DFT results

Q: What does DFT (PBEsol) give for Na2FeC5N6H4O3 (Pnnm, orthorhombic) (-3% biaxial strain in the (001) plane)?
A: The lowest optical phonon at the zone centre (negative if imaginary) is -36.22 cm⁻¹, the mean electronic relative permittivity is 2.614 and the long-wavelength refractive index (mean over directions) is 1.617.
When unstrained Na2FeC5N6H4O3 (orthorhombic, Pnnm) is measured, the refractive index is 1.605 (at 589 nm, greatest principal value).

Task: estimate the r2SCAN meta-GGA result for RuMnGe (P63/mmc, hexagonal) (remark: doubtful).
Answer: lowest optical phonon at the zone centre (negative if imaginary) -73.25 cm⁻¹